DFT results

We ran PET-OMat-S (machine-learned potential) on CoPt2Ni (I4/mmm) and found that its shear modulus (Hill average) is 93.91 GPa, its Young's modulus (Hill average) is 241.7 GPa, its elastic constant C11 is 283.6 GPa, its elastic constant C12 is 155.5 GPa, its elastic constant C13 is 142.7 GPa and its elastic constant C33 is 257.6 GPa.
We ran HSE06 on Zr2TiPdNi3P4 (Pm) (remark: doubtful: it includes the strain energy of another functional's geometry) and found that its formation energy is -1.08 eV/atom.
When an ultrathin sheet of TaSn2S4Se2 (Cm) (1L nanosheet) is calculated with vdW-DF-cx, the calculated band gap is 0.00 eV.
When pentatitanium trisilicide (I4/mcm) is calculated with r2SCAN+rVV10, the density of states within about 0.4 eV of the Fermi level is 0.981 states/eV per atom.
We ran r²SCAN on Mg2In6Ga (Immm) and found that its formation energy is -0.03 eV/atom.
When a neutral O-site vacancy (VO) (site 1 of 9) in aluminum oxide (Pm) (in the aluminum-rich limit, using a cell of 30 atoms) is calculated with LAK (remark: doubtful: it includes the strain energy of another functional's geometry), the formation energy is 1.42 eV.
We ran LDA on a neutral vanadium-site vacancy (v_V) in CaCo3V4O12 (Im-3) (supercell size: 40 atoms) and found that its density of states within about 0.4 eV of the Fermi level is 0.701 states/eV per atom.
We ran PET-OMat-S (machine-learned potential) on Ir4RhAl5 (P4/mmm) and found that its bulk modulus is 220 GPa.